Computed values

C8H4IMnO3 (P212121) by r2SCAN+rVV10 => E_form -0.27 eV per atom
IrRh5Mg6 (Immm) by r2SCAN meta-GGA => distance between the nearest magnesium and rhodium atoms 2.67 Å, distance between the nearest magnesium and iridium atoms 2.68 Å